Calculated properties

## amorphous SiO₂ with 4.1 OH/nm², tetrakis(dimethylamido)hafnium adsorbed on a full inhibitor layer of 1,2,4-triazole (bound by triazole + OH* → C2H2N3* + H2O; 3.4 per nm²), slab cell with a surface area of 1.45 nm²
ωB97M-V//r2SCAN+rVV10 results
remark: not checked against measurements; one patch of a glass that a learned potential made; the slab has a lower form
molecular ΔE_ads (negative for binding): -1.19 eV